Calculated properties

| Formula | Symmetry | System | Method | Remark | Result |
|---|---|---|---|---|---|
| Ag1 C1 Mn1 Sc2 | P4/mmm | - | DFT (r2SCAN) | - | magnetic moment 0.00 μ_B/atom |
| Co1 Sc2 Sn1 | P4/mmm | - | DFT (r2SCAN) | doubtful: it relaxed to a cell whose proportions differ from the given one's by over 8% | ΔH_f -0.50 eV per atom |
| Al1 Ca2 O6 Ta1 | Fm-3m | - | DFT-PBEsol | - | ΔH_f -3.14 eV per atom |
| HfSiO4 | Cmmm | - | G0W0+BSE | - | binding energy of the first direct exciton 0.493 eV; BSE refractive index at 589 nm 1.951 |
| Rb2VSeCl5 | I4mm | on the lattice of Rb2NbSeCl5 | hybrid DFT (HSE06) | - | average nearest-neighbour interatomic distance 2.597 Å; average distance from the V site to its 6 nearest neighbors 2.325 Å |
| As2 Au1 Cd1 La1 | P3m1 | - | DFT (r2SCAN) | - | ΔH_f -0.84 eV per atom |
| Au1 Pd4 | R-3m | - | DFT-PBEsol | - | DOS within ~0.2 eV of E_F 1.735 states/eV per atom; relative energy E_rel (reference: I4/mmm structure) 9.90 meV/atom |
| Ag1 Sb1 Sn2 | R-3m | -1% equibiaxial strain in (0001) | DFT (LDA) | - | DOS within ~0.2 eV of E_F 0.417 states/eV per atom; average band velocity magnitude at E_F 9.712 10⁵ m/s; E(ε) − E(0) 0.729 meV/atom; mean in-plane normal stress in the tension-positive convention -0.393 GPa |
| Cr1 Pb1 | P2₁3 | - | MACE-MPA-0 (machine-learned potential) | not the ground state | ΔH_f 0.66 eV per atom |
| O2 S1 Se1 Te2 | Pm | +2% biaxial (001) strain at constant perpendicular cell length | HSE06+D3 | - | computed minimum direct band gap 2.313 eV; median optical transition energy E_med 5.187 eV |
| Co1 Cu1 S2 Y4 | Amm2 | - | hybrid DFT (HSE06) | - | computed band gap 0.00 eV |
| Hg1 Mg2 Te5 Zn2 | R3m | - | MACE-MPA-0 (machine-learned potential) | - | wavenumber of the lowest-lying optical phonon at the Brillouin zone centre (negative if imaginary) 23.03 cm-1 |